First-principles data

Compound & Space group & System & Functional & Result \\
\hline
SrAuCuSi2 & I-4m2 & -0.8% uniaxial strain along [001] & MS2 & density of states within about 0.2 eV of the Fermi level 0.307 states/eV per atom \\
ZrTi2Ru & P4/mmm & - & HSE06 hybrid DFT & density of states within about 0.2 eV of the Fermi level 0.767 states/eV per atom; mean Fermi velocity 3.681 10⁵ m/s \\